{"compound": "monoclinic MoNiB2", "space_group": "#11", "system": "(110) slab, 11.6 Å slab", "method": "DFT-PBEsol", "E_vac − EF [eV]": 4.90}
{"compound": "orthorhombic PtAuAg2", "space_group": "#25", "system": "(110) slab, 4.6 Å slab", "method": "vdW-DF-cx", "E_vac − EF [eV]": 5.27}
{"compound": "orthorhombic WPt2Ge3", "space_group": "#26", "system": "(010) slab, 9.3 Å slab", "method": "DFT-r2SCAN", "E_vac − EF [eV]": 4.70}
{"compound": "Sc2Pt2Ga", "system": "(100) surface slab, ca. 8 Å thick, in the ordered crystal's own setting", "method": "HSE12s+SOC", "E_vac − EF [eV]": 4.25}
{"compound": "monoclinic Co2Hf3Si4", "space_group": "#12", "system": "(110) slab, 3.6 Å slab", "method": "DFT-HSE06", "E_vac − EF [eV]": 3.83}
{"compound": "tetragonal MnFe7", "space_group": "#139", "system": "(100) slab, 9.9 Å slab", "method": "DFT-r2SCAN", "remark": "doubtful", "E_vac − EF [eV]": 4.66}
{"compound": "monoclinic Au3In2Bi2", "space_group": "#12", "system": "(001) slab, 11.5 Å slab", "method": "DFT-PBEsol", "E_vac − EF [eV]": 3.86}
{"compound": "tetragonal Ba5AuAg4", "space_group": "#123", "system": "(110) slab, 5.6 Å slab", "method": "HISS", "E_vac − EF [eV]": 2.17}